SrHf3S6 [C2/m] by DFT (PBEsol) -> mass per unit volume 5.82 g/cm3, density of states at the Fermi energy 0.32 per eV per atom
hexagonal elemental potassium [#194] by DFT (r2SCAN) -> mass per unit volume 0.82 g/cm3, signed distance to the hull of all other phases (positive above) 30 meV per atom, atomization energy per atom 0.82 eV atom⁻¹, density of states at the Fermi energy 0.84 per eV per atom; vs measured: K (Im-3m): density = 862 kg/m³ (293 K), cohesive energy = 90 kJ/mol
monoclinic NH₄OF₅ [#5] by optB86b-vdW -> mass per unit volume 1.72 g/cm3, signed distance to the hull of all other phases (positive above) -3 meV per atom
hexagonal zirconium beryllium silicide (ZrBeSi) [#194] by DFT (r2SCAN) -> mass per unit volume 4.89 g/cm3, signed distance to the hull of all other phases (positive above) -106 meV per atom, atomization energy per atom 5.50 eV atom⁻¹, density of states at the Fermi energy 0.14 per eV per atom; vs measured: density = 4.95 g/cm³ (filled NiAs type, X-ray diffraction)
LuCuSb2 [P4/nmm] by DFT (r2SCAN) -> mass per unit volume 9.10 g/cm3, signed distance to the hull of all other phases (positive above) 37 meV per atom, atomization energy per atom 3.90 eV atom⁻¹, density of states at the Fermi energy 0.28 per eV per atom
PaNi4InH [F-43m] by DFT (r2SCAN) -> mass per unit volume 10.71 g/cm3, signed distance to the hull of all other phases (positive above) 62 meV per atom, atomization energy per atom 4.53 eV atom⁻¹, density of states at the Fermi energy 0.50 per eV per atom
orthorhombic potassium metasilicate [#63] by r2SCAN+rVV10 -> mass per unit volume 2.63 g/cm3, signed distance to the hull of all other phases (positive above) 26 meV per atom, atomization energy per atom 5.09 eV atom⁻¹; vs measured: K2SiO3 (orthorhombic): density = 2.417 g/cm³
rhombohedral Li₄Br₃Cl [#166] by r2SCAN+rVV10 -> mass per unit volume 3.28 g/cm3, signed distance to the hull of all other phases (positive above) 8 meV per atom, atomization energy per atom 3.36 eV atom⁻¹
CsBaNiGa [Cmcm] by DFT (r2SCAN) -> mass per unit volume 3.72 g/cm3, atomization energy per atom 2.77 eV atom⁻¹, density of states at the Fermi energy 0.865 per eV per atom
cubic potassium osmium indium hydride (KOsInH₆) [#216] by DFT (r2SCAN) -> mass per unit volume 6.35 g/cm3, signed distance to the hull of all other phases (positive above) 136 meV per atom
NiCuZn [Pmm2] by DFT (r2SCAN) -> mass per unit volume 8.98 g/cm3, signed distance to the hull of all other phases (positive above) 32 meV per atom, atomization energy per atom 3.48 eV atom⁻¹, density of states at the Fermi energy 0.32 per eV per atom
orthorhombic HgNH₂Br [#51] by r2SCAN+D4 -> mass per unit volume 5.95 g/cm3, signed distance to the hull of all other phases (positive above) 114 meV per atom
tetragonal copper tetraiodomercurate [#115] by DFT (r2SCAN) -> mass per unit volume 5.81 g/cm3, signed distance to the hull of all other phases (positive above) 23 meV per atom, atomization energy per atom 2.15 eV atom⁻¹; vs measured: Cu2HgI4 (α, F-43m): density = 6.116 g/cm³
TlZn(CN)3 [R-3c] by DFT (r2SCAN) -> mass per unit volume 3.36 g/cm3, signed distance to the hull of all other phases (positive above) 377 meV per atom, atomization energy per atom 4.80 eV atom⁻¹
hexagonal Tb-Hg compound TbHg₃ [#194] by DFT (r2SCAN) -> mass per unit volume 13.52 g/cm3, signed distance to the hull of all other phases (positive above) -45 meV per atom, density of states at the Fermi energy 0.50 per eV per atom
double perovskite strontium aluminum tantalate by DFT (r2SCAN) -> mass per unit volume 6.74 g/cm3, signed distance to the hull of all other phases (positive above) -55 meV per atom, atomization energy per atom 6.59 eV atom⁻¹